DFT results

| Compound | Symmetry | Case | Functional | Remark | Result |
|---|---|---|---|---|---|
| HfO2 | Pca21 | Y on Hf's site next to interstitial H, in its lowest form at each charge | hybrid DFT (HSE06) | not checked against measurements | transition level above the valence band top at a hydrostatic volume change of -1.5% (0/-2) 4.103 eV; transition level above the valence band top at a hydrostatic volume change of +1.5% (0/-2) 4.066 eV; transition level above the valence band top at -2% biaxial strain in the (001) plane (0/-2) 4.006 eV; transition level above the valence band top at +2% biaxial strain in the (001) plane (0/-2) 4.119 eV; transition level above the valence band top at -1% strain under uniaxial stress along [100] (0/-2) 4.053 eV; transition level above the valence band top at +1% strain under uniaxial stress along [100] (0/-2) 4.108 eV |
| beta-Si3N4 | P63/m | Al on Si's site next to B on Si's site, in its lowest form at each charge | hybrid DFT (HSE06) | the supercell may bias an open shell's anisotropy; its two charges lie on unlike sites or axes; not checked against measurements | transition level above the valence band top at a hydrostatic volume change of -1.5% (0/-1) 0.997 eV; transition level above the valence band top at a hydrostatic volume change of +1.5% (0/-1) 1.083 eV; transition level above the valence band top at -2% biaxial strain in the (001) plane (0/-1) 0.619 eV; transition level above the valence band top at +2% biaxial strain in the (001) plane (0/-1) 1.540 eV; transition level above the valence band top at -1% strain under uniaxial stress along [100] in the most favourable orientation (0/-1) 1.025 eV; transition level above the valence band top at +1% strain under uniaxial stress along [100] in the most favourable orientation (0/-1) 1.167 eV |
| diamond (C) | - | nearest-neighbor Be_C–Ge_C pair, in its lowest form at each charge | hybrid DFT (HSE06) | - | transition level above the valence band top at a hydrostatic volume change of -1.5% (0/-1) 3.797 eV; transition level above the valence band top at a hydrostatic volume change of +1.5% (0/-1) 3.609 eV; transition level above the valence band top at -2% biaxial strain in the (001) plane in the most favourable orientation (0/-1) 3.796 eV; transition level above the valence band top at +2% biaxial strain in the (001) plane in the most favourable orientation (0/-1) 3.250 eV; transition level above the valence band top at -1% strain under uniaxial stress along [110] in the most favourable orientation (0/-1) 3.763 eV; transition level above the valence band top at +1% strain under uniaxial stress along [110] in the most favourable orientation (0/-1) 3.636 eV |
| wurtzite GaN | P63mc | Cd on Ga's site next to a vacancy of N, in its lowest form at each charge | hybrid DFT (HSE06) | not checked against measurements | transition level above the valence band top at a hydrostatic volume change of -1.5% (+2/0) 0.523 eV; transition level above the valence band top at a hydrostatic volume change of +1.5% (+2/0) 0.746 eV; transition level above the valence band top at -2% biaxial strain in the (001) plane (+2/0) 0.341 eV; transition level above the valence band top at +2% biaxial strain in the (001) plane (+2/0) 0.802 eV; transition level above the valence band top at -1% strain under uniaxial stress along [100] in the most favourable orientation (+2/0) 0.552 eV; transition level above the valence band top at +1% strain under uniaxial stress along [100] in the most favourable orientation (+2/0) 0.659 eV |